{"compound": "OH/H-terminated Si(100)-(2×1) (one of each per dimer, all OH on the same side of the dimer row)", "system": "band of the skeletal bend at Mo bonded to four O (mixed with the motion of the slab's own bonds; one mode per cell) at the reacting site after the step O-H* + O-MoO2Cl* → (O)2MoO2* + HCl (earlier: MoO2Cl2 binds at O-H and loses Cl as HCl), supercell cross-section 1.2 nm²", "method": "PBEsol", "remark": "the product may have lower forms; less sure, as it couples to atoms that were held", "harmonic wavenumber [cm-1]": 328}